Calculated properties

At the r2SCAN with HSE06 band edges level, F on O's site in Ba2TiSnO6 in Fm-3m (remark: further charges may be stable) shows a PL FWHM (300 K, hole capture, initial charge 0) of 0.65 eV.
At the r2SCAN with HSE06 band edges level, substitutional C on the P site (CP) in LaSiP₃ in P2₁/c (4e site (0.16, 0.06, 0.46)) (remark: further charges may be stable) shows a PL FWHM (300 K, hole capture, initial charge -1) of 0.27 eV.